With r2SCAN, we obtain for Ba8IrPd3 [C222] a Ba–Ir nearest-neighbor distance of 3.04 Å and a Ba–Pd nearest-neighbor distance of 3.17 Å.
Calculations on Sr2Pd3PtSn4 [P-4m2, #115] with r2SCAN yield a Drude plasma energy ħΩ_p of 4.92 eV, a square root of the mean-square Fermi velocity of 7.02 ×10⁵ m/s, a bulk resistivity × electron mean free path of 14.5 ×10⁻¹⁶ Ω m², a minimum plasma frequency of 3.10 eV, a max. plasma freq. of 5.62 eV and a product of resistivity and electron mean free path along the most favourable axis of 11.0 ×10⁻¹⁶ Ω m².
With r2SCAN, we obtain for Ni6InAl [P4/mmm, #123] a Drude plasma energy ħΩ_p of 4.27 eV, a square root of the mean-square Fermi velocity of 3.91 ×10⁵ m/s, a bulk resistivity × electron mean free path of 12.4 ×10⁻¹⁶ Ω m², a minimum plasma frequency of 4.11 eV, a max. plasma freq. of 4.35 eV and a product of resistivity and electron mean free path along the most favourable axis of 11.9 ×10⁻¹⁶ Ω m².
With r2SCAN, we obtain for LiAc3Ti2O9 [P-3m1, #164] an unsigned quadrupole coupling constant (QCC) of Ti of 2.66 MHz and a highest Ti NQR frequency of 0.570 MHz.